First-principles data

Ac4Be3O9 (#155) was studied in r2SCAN meta-GGA, where its formation energy per atom equals -3.32 eV per atom.
A (001) slab of NbSbSi (#129) (slab: large) was studied in RPBE, where its E_ads(H) from RPBE equals 0.20 eV, its CO adsorption energy (RPBE) equals -0.28 eV and its RPBE adsorption energy difference ΔE_H − ΔE_CO equals 0.48 eV.
FeGe2Sc (#55) was studied in r2SCAN meta-GGA, where its ρ equals 6.50 g/cc, its E_hull (compound itself excluded from the hull) equals 9 meV/atom, its energy of cohesion equals 4.59 eV per atom and its total DOS at the Fermi energy equals 0.44 per eV per atom.
BHf5N3 (#156) was studied in DFT (PBEsol), where its modulus of rigidity equals 132 GPa and its Young's modulus E equals 330 GPa.